First-principles data

Formula  Case  Theory  Remark  Result
elementary step SiClOC(CH$_{3}$)(CHC(CH$_{3}$)(O))(ads) → SiOC(CH$_{3}$)(CHC(CH$_{3}$)(O))(ads) + Cl(ads) on ScSi(010) with Sc/Si termination, indexed with axes c < a < b  -  RPBE//rev-vdW-DF2  not checked against measurements  surface reaction energy ΔE, each adsorbate in its own cell -0.99 eV
bare 4H-SiC(11-20)  etch step SF4(g) → F (on 1 Si) + SF3 (on 1 C) (SF4 breaking its S-F bond), 1.07 nm² cell  RPBE//r2SCAN+rVV10  not checked against measurements  reaction energy relative to the separated reactants -1.82 eV
the reaction Mo(NH2)Cl5* → MoCl5* + NH2* on Mo/N-terminated β-Mo2N(001)  -  RPBE//rev-vdW-DF2  this method puts whole depositions too far uphill  surface reaction energy ΔE, each adsorbate in its own cell -1.94 eV
reaction Ni(CH2CHCH2)(Cp)* → Ni(CH2CHCH)(Cp)* + H* on Al-terminated Ni2Al3(10-11)  -  rev-vdW-DF2  this method puts whole depositions too far uphill  surface reaction energy ΔE, each adsorbate in its own cell -2.32 eV